Simulation summary

Pt<sub>4</sub>SrGe<sub>12</sub> (space group Im-3, #204), Ga<sub>Ge</sub> defect, sublattice concentration 1/24 by N12 → electronic density of states near the Fermi level (within about 0.4 eV) 0.468 states/eV per atom
Ga<sub>7</sub>Ni<sub>5</sub>Sc (space group C2, #5), V<sub>Ni</sub><sup>0</sup> defect (next to 6 Ga and 4 Ni), 26-atom supercell by PBEsol (remark: doubtful: the average over energy may be far from the value at the Fermi level itself, and can even change the other way) → electronic density of states near the Fermi level (within about 0.4 eV) 0.518 states/eV per atom
CrFrN<sub>2</sub> (space group Fd-3m, #227), Mn<sub>Cr</sub> defect, sublattice concentration 1/8 by optB88-vdW → electronic density of states near the Fermi level (within about 0.4 eV) 0.426 states/eV per atom
Ni<sub>5</sub>PdPtCo (space group P4/mmm, #123) by r2SCAN → electronic density of states near the Fermi level (within about 0.4 eV) 1.021 states/eV per atom, spin polarisation near the Fermi level -65.54 %, largest local magnetic moment (spin contribution) 2.103 μB
alpha-AuTi, Bi<sub>Au</sub> defect, 25% Bi doping by rev-vdW-DF2 → electronic density of states near the Fermi level (within about 0.4 eV) 1.043 states/eV per atom
In<sub>3</sub>Au<sub>8</sub>La<sub>3</sub> (space group C2/m, #12) by r2SCAN+SOC → electronic density of states near the Fermi level (within about 0.4 eV) 0.499 states/eV per atom
W<sub>11</sub>V<sub>5</sub> (space group P4/mmm, #123), W<sub>V</sub><sup>0</sup> defect (site 2 of 3), 32-atom supercell by PBEsol → electronic density of states near the Fermi level (within about 0.4 eV) 0.466 states/eV per atom
CoMgK<sub>2</sub>H<sub>6</sub> (space group P-3, #147), K<sub>i</sub><sup>0</sup> defect, 30-atom supercell by BLYP → electronic density of states near the Fermi level (within about 0.4 eV) 0.203 states/eV per atom, spin polarisation near the Fermi level 35.89 %, total spin magnetic moment of the cell 3.675 μB, largest local magnetic moment (spin contribution) 0.789 μB